Calculated properties

hexagonal Pt3Mg4Sr2 (space group P-62m) / r²SCAN / Sr 4d PDOS at EF (states/eV/Sr atom) 0.36 / Pt 5d PDOS at EF (states/eV/Pt atom) 0.11
orthorhombic PtIrNbTi (space group Pmmm) / r²SCAN / Ti 3d PDOS at EF (states/eV/Ti atom) 1.38 / Nb 4d PDOS at EF (states/eV/Nb atom) 1.16 / Ir 5d PDOS at EF (states/eV/Ir atom) 0.41 / Pt 5d PDOS at EF (states/eV/Pt atom) 0.25